DFT results

Compound & Symmetry & System & Method & Result & experiment \\
\hline
orthorhombic nickel selenite (NiSeO₃) & Pnma, orthorhombic & - & r2SCAN+U & density 5.59 g/cm³; energy above competing phases 17 meV/atom & - \\
orthorhombic PdNb₃B₆ & Pmmn, orthorhombic & - & r2SCAN & formation energy -0.64 eV per atom & - \\
CrSbS3 & Pnma & transition: Curie & PBE force theorem, Monte Carlo & Curie temperature by the force theorem 53 K & - \\
AgAlAsCl7 & P63mc & - & r2SCAN & calculated least direct gap 2.96 eV & - \\
NaCa3LaSb4 & P21 & no spin & r2SCAN+rVV10 & calculated band gap 0.44 eV & - \\
Ba3SeCl4 & I4/mcm & - & PBE & volume 31.1 Å³ per atom & - \\
tetragonal Nb₅B₂P & I4/mcm, tetragonal & - & PBEsol, harmonic & lowest optical phonon at Γ (negative if imaginary) by PBEsol 176 cm⁻¹; highest phonon at Γ without the LO shift by PBEsol 595 cm⁻¹; lowest phonon among the waves that double the cell (negative if imaginary) by PBEsol 118 cm⁻¹; most imaginary phonon (negative, or 0 if there is none) by PBEsol 0 cm⁻¹; top of the phonon spectrum by PBEsol 601 cm⁻¹; mean phonon frequency by PBEsol 310 cm⁻¹ & - \\
hexagonal strontium oxychloride (Sr₄OCl₆) & P6₃mc, hexagonal & - & r2SCAN+rVV10 & density 3.48 g/cm³; energy above competing phases -50 meV/atom; cohesive energy 4.68 eV/atom & density 3.47 g/cm³ (hexagonal, X-ray density) \\